Computed values

ordered Hf0.5Zr0.5S1.25Se0.75 (space group P3m1), As_S (site 5 of 5), 1 in 15 by MS-PBEl → calculated largest gap near EF 0.317 eV, calculated energy separation between the highest filled and lowest empty states 0.000 eV
La2WMoC3 (010) surface (space group Cm), 3.4 Å film by HISS → electron work function 1.98 eV
Ir3Rh2 (space group I4/mmm), Mn substituting for Rh, 1 in 10 by HSE → density of states within about 0.4 eV of the Fermi energy 0.769 states/eV per atom, spin polarization around the Fermi energy 2.85 %, net spin magnetisation per cell 3.727 μ_B, largest local spin magnetic moment μ_spin 4.188 μ_B
BaRhCoSn2 (space group P4/nmm) by r²SCAN → density of states within about 0.4 eV of the Fermi energy 0.850 states/eV per atom